{"compound": "Sn4In3", "space_group": "No. 139", "system": "substitutional gallium on the indium site (next to 8 In and 4 Sn), sublattice concentration 1/15", "method": "DFT (PBEsol)", "average DOS within approximately ±0.4 eV of the Fermi level [states/eV per atom]": 0.496}